Simulation summary

[optB88-vdW] Ca4AuZn in P4/mmm, no. 123: calculated band-gap energy = 0.00 eV